At the HISS level, an interstitial tantalum atom (Taᵢ) in monoclinic hafnia (spin-polarized, total moment 1 μB at charge state 0 and 0 μB at charge state -1) (remark: such barriers missed their lab check, and real ones can be far lower) shows a ΔEb for electron capture, q = 0 (classical, from potential energy curves along the configuration coordinate) of 0.01 eV and a Marcus electron-capture barrier, q = 0 of 0.01 eV.
According to DD-r2SCAN, Si on N's site in β-Si3N4 (space group P63/m) (on the N site with 3 Si neighbours at a mean 1.73 Å, net spin 0 μB at charge +1 and 1 μB at charge 0) (remark: one charge is never the lowest (negative U); such barriers missed their lab check, and real ones can be far lower) has a ΔEb for electron capture, q = +1 (classical, from potential energy curves along the configuration coordinate) of 1.20 eV and a Marcus electron-capture barrier, q = +1 of 0.33 eV.
According to DFT-r2SCAN, an interstitial gold atom (Auᵢ) in 4H-silicon carbide (total magnetization (μB): 0 for q = +1, 1 for q = 0, metastable minimum for q = +1) (remark: one charge is never the lowest (negative U); from an extrapolated curve; such barriers missed their lab check, and real ones can be far lower) has a ΔEb for electron capture, q = +1 (classical, from potential energy curves along the configuration coordinate) of 0.08 eV.
According to DFT-r2SCAN, Li on Ga's site in wurtzite GaN (space group P63mc) (net spin 2 μB at charge 0 and 1 μB at charge -1) (remark: from an extrapolated curve; such barriers missed their lab check, and real ones can be far lower) has a classical activation energy for hole capture at charge -1, from the CC diagram of 0.00 eV and a Marcus-theory energy barrier to hole capture, initial charge -1 of 0.00 eV.